First-principles data

[PBEsol] LuMoN3 in Cmcm (remark: without LO-TO splitting): highest optical phonon frequency at Γ = 915 cm⁻¹
[HSE06] CoAuS2 in R-3m: max. Γ phonon freq. (computed cell) = 459.3 cm⁻¹
[DSH] Ba2Au2Na2Te3Se in P1: calculated energy band gap = 3.09 eV
[HSE06] AlCoRuHf in F-43m: E_f = -0.73 eV/atom
[HSE12] CsNa4CuO2Se in P4/mmm: bulk modulus = 33 GPa
[SCAN+rVV10] Al2Ge in P6_3/mmc: average volume per atom = 21.9 Å³/atom
[PBEsol] Al3P2As in I-4m2, at 3 GPa (remark: without LO-TO splitting): highest optical phonon frequency at Γ = 451 cm⁻¹
[MS0] MoV2Ti in F-43m: average volume per atom = 14.6 Å³/atom
[PET-OMat-S (machine-learned potential)] alpha-NaN3: E_f = -0.20 eV/atom [experiment: NaN3 (R-3m): formation enthalpy = 21.7 kJ/mol (298.15 K)]
[PBEsol] CdHg4Se2Te3 in Imm2, -1% biaxial strain in the (010) plane (remark: without LO-TO splitting): highest optical phonon frequency at Γ = 176 cm⁻¹
[HSE06] Hf2ZrCaO7 in C2, -1% biaxial strain in the (001) plane: longest O–neighbour distance in the first coordination sphere = 2.344 angstrom, strain perpendicular to the (001) plane = 0.973 %
[PBEsol] AgAu2Al in P63/mmc: calculated energy band gap = 0.00 eV
[vdW-DF-cx] CsKH2I4 in I422: bulk modulus = 11 GPa
[r2SCAN] AlGaB2P4 in Amm2: calculated energy band gap = 0.99 eV
[PET-OMAD-S (machine-learned potential)] Ni3Nb2Mg in P4/mmm, -1.6% biaxial strain in the (001) plane (remark: without LO-TO splitting): highest optical phonon frequency at Γ = 287 cm⁻¹
[PBEsol] CaGa4P4S in R3m: E_f = -0.61 eV/atom
[HSE06+D3(BJ)] ZrVS4 in Cm, on the lattice of ZrMoS4: DOS within ~0.2 eV of EF = 0.136 states/eV per atom, spin polarisation of the electronic states near the Fermi level = 87.97 %, highest spin moment of any atom = 1.029 μ_B
[r2SCAN] Li3PSe4 in Pmn21, at 6 GPa (remark: doubtful: two programs disagree under PBEsol): average volume per atom = 19.9 Å³/atom
[TPSS] Ge2Sn4Se5Te in P3m1, -1.5% biaxial strain in the (11-20) plane: average volume per atom = 26.3 Å³/atom
[optB88-vdW] LaGa2Ge2 in P-3m1: E_f = -0.45 eV/atom
[PBEsol] Zn4SSe3 in P3m1: frequency of the lowest Γ-point optical mode (negative values denote imaginary frequencies) = 43.09 cm⁻¹, mean phonon thermal conductivity κph at a temperature of 300 K = 14.51 W/m·K, phonon thermal conductivity κph in the plane normal to c at 300 K = 14.96 W/m·K, phonon thermal conductivity along the c-axis at 300 K = 13.61 W/m·K, direction-averaged lattice contribution to the thermal conductivity at 300 K with every element isotopically pure = 15.07 W/m·K
[r2SCAN] In4Zn4Sr3Ba in Pm (remark: without LO-TO splitting): highest optical phonon frequency at Γ = 154 cm⁻¹
[AM05] NiRhAl4 in I4/mmm, on the lattice of Mg4RhNi: calculated energy band gap = 0.00 eV
[r2SCAN] CuNiSb2 in P-3m1, +1% biaxial strain in the (11-20) plane: calculated energy band gap = 0.00 eV
[PBEsol] GaZnHf4N2 in P-6m2: C33 = 256.9 GPa, C44 = 112.3 GPa, Poisson's ratio (Voigt–Reuss–Hill average) = 0.240, longitudinal acoustic velocity (polycrystalline average) = 5.001 km s⁻¹, S-wave velocity of the polycrystalline material = 2.923 km s⁻¹, ΘD (elastic) = 389.8 K
[PET-MAD-S 1.6 (machine-learned potential)] Hg2Li2TeSe in C2/m: bulk modulus = 20 GPa
[SCAN] Ti2CN in P-3m1: DOS within ~0.4 eV of EF = 0.269 states/eV per atom
[r2SCAN] ordered Cs0.5Rb0.5Te in Pmc2_1: orientationally averaged effective hole mass (harmonic average) = 0.688 m₀, max. Γ phonon freq. (computed cell) = 169.1 cm⁻¹, mixing enthalpy with respect to Pbam CsTe and Pbam RbTe = 7.516 meV atom⁻¹
[CAM-B3LYP] rock-salt CaO in Fm-3m, at 12 GPa: calculated direct gap Eg,dir = 8.967 eV [experiment: CaO (NaCl structure, Fm-3m) at ambient pressure: smallest direct gap = 6.88 eV (2 K, at X)]
[GLLB-SC] SrGeP2 in I-42d: calculated energy band gap = 1.48 eV
[SevenNet-0 (machine-learned potential)] Ti3Zn2In in P4/mmm (remark: without LO-TO splitting): highest optical phonon frequency at Γ = 233 cm⁻¹
[HSE03] TiTaSb in I4/mmm, +5.4% shear strain between [001] and [110]: calculated energy band gap = 0.00 eV